Calculated properties

Q: What does r2SCAN give for neutral interstitial carbon (C<sub>i</sub>) in rutile RuO<sub>2</sub> (24 atoms per supercell)?
A: The density of states within about 0.4 eV of the Fermi level is 0.454 states/eV per atom.

Q: What does PBEsol give for the neutral vacancy (Va<sub>Pt</sub>) in face-centered cubic Pt (27 atoms per supercell)?
A: The density of states within about 0.4 eV of the Fermi level is 1.432 states/eV per atom.

Q: What does r2SCAN give for TaWMo<sub>2</sub> (space group Cmm2)?
A: The density of states within about 0.4 eV of the Fermi level is 0.464 states/eV per atom.

Task: estimate the BLYP result for copper incorporated on the magnesium sublattice (Cu<sub>Mg</sub>) in antifluorite Mg<sub>2</sub>Pb (1/16 substitution).
Answer: density of states within about 0.4 eV of the Fermi level 0.156 states/eV per atom

Q: What does PBEsol give for a neutral Mg vacancy (site 2 of 6) in MgAg (space group P3m1) (48-atom cell) (remark: doubtful)?
A: The density of states within about 0.4 eV of the Fermi level is 0.296 states/eV per atom.

Q: What does PBE give for NbPS (space group Immm)?
A: The density of states within about 0.4 eV of the Fermi level is 0.516 states/eV per atom.

Q: What does PBE give for tellurium incorporated on the arsenic sublattice (Te<sub>As</sub>) in Ga<sub>3</sub>AsSb<sub>2</sub> (space group P3m1) (1/4 substitution)?
A: The density of states within about 0.4 eV of the Fermi level is 0.129 states/eV per atom.

Task: estimate the PBEsol result for ordered Ta<sub>0.5</sub>Nb<sub>0.5</sub>MoAl<sub>6</sub> (space group Pmmm).
Answer: density of states within about 0.4 eV of the Fermi level 0.406 states/eV per atom

Q: What does PBEsol give for neutral niobium on the tantalum site (Nb<sub>Ta</sub>) in TaNbC (space group P3m1) (27 atoms per supercell)?
A: The density of states within about 0.4 eV of the Fermi level is 0.390 states/eV per atom.

Task: estimate the PBEsol result for MoN (space group P6<sub>3</sub>/mmc) (remark: doubtful: the average over energy may be far from the value at the Fermi level itself, and can even change the other way).
Answer: density of states within about 0.4 eV of the Fermi level 0.412 states/eV per atom

Task: estimate the WC result for ordered Zr<sub>0.25</sub>Ti<sub>0.75</sub>Si (space group Pmmm).
Answer: density of states within about 0.4 eV of the Fermi level 0.583 states/eV per atom

Q: What does RPBE give for the neutral carbon self-interstitial (C<sub>i</sub>) in TaSiC<sub>2</sub> (space group P3m1) (36 atoms per supercell)?
A: The density of states within about 0.4 eV of the Fermi level is 0.302 states/eV per atom.